DFT results

compound & symmetry & theory & mean on site force constant (K) [N/m] & mean on site force constant (Cu) [N/m] & mean on site force constant (S) [N/m] & mean on site force constant (Cl) [N/m] & mean on site force constant (O) [N/m] \\
\hline
K$_2$Cu(SO$_4$)Cl$_2$ & No. 62 & DFT-r2SCAN & 38 & 162 & 1197 & 65 & 348 \\